Formula  Space group  Method  E − E(Ibam) [meV per atom]
SiSe2  P63/mmc  PBE+D3(BJ)  391.2
tetragonal silicon(IV) sulfide  I-42d  PBE+D3(BJ)  -3.76
beryllium dichloride  Fm-3m  CHGNet 0.3.0+D3(BJ) (machine-learned potential)  1023